DFT results

MACE-MPA-0 (machine-learned potential) run on V2Si (space group I4/mcm) finished: minimum optical phonon frequency ω_min at the Γ point (imaginary modes negative) = 102.1 cm⁻¹
DFT-PBEsol run on MnFe4PdCo2 (space group Pmmm) finished: average DOS within approximately ±0.2 eV of the Fermi level = 1.016 states/eV per atom, near-E_F spin polarization = -26.35 %, maximum spin magnetic moment on a single atom = 2.673 μB